## monoclinic LiZr2P3O12 (P21/c)
r2SCAN meta-GGA results
effective mass of electrons: 17.00 m_0

## tetragonal AgFr2Br5 (I4mm)
r2SCAN+rVV10 results
effective mass of electrons: 4.30 m_0